| Formula | Space group | Functional | ΔHf [eV per atom] | observed |
|---|---|---|---|---|
| Na2SrMg(PO4)2 | No. 15 | r2SCAN meta-GGA | -2.81 | - |
| In2HfF11 | No. 72 | r2SCAN meta-GGA | -2.98 | - |
| Cs2NpO2Cl4 (cesium neptunyl(VI) tetrachloride) | No. 139 | r²SCAN+rVV10 | -2.48 | Cs2NpO2Cl4 (C2/m): formation enthalpy -2056.1 kJ/mol, or -2.3678 eV/atom (298.15 K) |
| HoPtGe | Pnma | r2SCAN meta-GGA | -1.25 | - |
| Ra3Sb2S8 | P-3m1 | r²SCAN+rVV10 | -1.27 | - |
| LiBaLaS3 | No. 62 | r²SCAN+rVV10 | -2.30 | - |
| SrZnAl | P-6m2 | r2SCAN meta-GGA | -0.25 | - |
| Co4Al13 | No. 12 | r2SCAN meta-GGA | -0.30 | - |
| ordered Ba0.5Ca0.5Sn3 | No. 187 | r2SCAN meta-GGA | -0.37 | - |
| C13H12MnN8 | P-1 | r²SCAN+rVV10 | 0.04 | - |
| BaAg2O2 | No. 141 | r2SCAN meta-GGA | -1.28 | - |
| Hf6BAs2 | No. 189 | r2SCAN meta-GGA | -0.80 | - |
| C5H10ClN3 | No. 19 | r²SCAN+rVV10 | -0.20 | - |
| Sr2PdZnGa2 | No. 72 | r2SCAN meta-GGA | -0.53 | - |
| Sr2SnI6 | No. 12 | r²SCAN+rVV10 | -1.46 | - |
| TaNbFe | No. 107 | r2SCAN meta-GGA | 0.01 | - |
| Sr3Rh2 | No. 65 | r2SCAN meta-GGA | -0.19 | - |
| Cs3Pb2MgBr9 | No. 164 | r²SCAN+rVV10 | -1.60 | - |
| Cs2TiO2S | Cmcm | r2SCAN meta-GGA | -2.34 | - |
| Y4InGa | P21/m | r2SCAN meta-GGA | -0.49 | - |
| Rb2NaRhH6 | No. 164 | r2SCAN meta-GGA | -0.41 | - |
| Ba8Sb | No. 139 | r2SCAN meta-GGA | -0.28 | - |
| type IV KGdP4O12 | - | r2SCAN meta-GGA | -2.65 | - |
| SrPdPuO6 | P-31c | r2SCAN meta-GGA | -2.09 | - |